A substitutional Zn impurity at the In site (Zn_In) (site 5 of 5) in ordered In0.625Ga0.375Se (P3m1) (on 1 of 15 sublattice sites) was studied in r2SCAN+D4 (remark: doubtful), where its total spin moment ms of the cell equals 0.125 μ_B and its maximum spin magnetic moment on a single atom equals 0.015 μ_B.